First-principles data

TmHO (F-43m) | r2SCAN | formation enthalpy -2.57 eV/atom
Li4LuMgP3 (lithium lutetium magnesium phosphide) (R3m) | HSE06 | HSE06 conduction-band complexity factor 7.1 | HSE06 electron effective mass along the lightest direction 0.33 m₀ | HSE06 electron effective mass along the heaviest direction 2.03 m₀ | smallest HSE06-calculated vertical energy difference between the electron band and the next band near the CB edge 1.13 eV | assured electron complexity factor (HSE06) 7.1 | assured HSE06 electron DOS effective mass 1.70 m₀
Re3CoOs (Amm2) | r2SCAN | atomic volume 13.7 Å^3/atom
MgGe3Te4 (Cm), temperature: 600, bands: hse06, carriers: holes, doping: 19 | phonons at Γ and the response to a field (r2SCAN+rVV10) | ε_static as supplied to AMSET 82.0 | effective POP energy 20 meV
K2NaNi3H9 (potassium sodium nickel hydride) (R-3m) | r2SCAN | highest magnetic moment on any atom 0.91 Bohr magnetons | μ_0M_s 0.00 T | magnetic energy difference ΔE = E_other − EFM (lowest-energy other order) -123 meV per magnetic atom
BaZnI4 (barium zinc iodide) (P2_1/c) | HSE06 | calculated energy gap 4.02 eV
ScZrN2 (scandium zirconium nitride) (P6_3/mmc) | PBEsol | formation enthalpy -2.03 eV/atom
La4O5 (I4/m) | PBEsol | shear elastic modulus 41 GPa | Young's modulus (Y) 109 GPa
ZnInGaSnO6 (R3) | HSE06 | calculated Eg (direct) 3.31 eV | ρ_calc 6.93 g/cc | formation energy with respect to competing phases 86 meV per atom
silicon phosphide (SiP) (P-6c2) | TASK | calculated Eg^dir − Eg (TASK) 0.17 eV
CaCuPt2O6 (calcium copper platinum oxide) (Immm) | r2SCAN+U | highest magnetic moment on any atom 0.68 Bohr magnetons | μ_0M_s 0.00 T | magnetic energy difference ΔE = E_other − EFM (lowest-energy other order) -12 meV per magnetic atom
ordered ZnSe0.75S0.25 (P-43m) | r2SCANh | ε(0) 8.9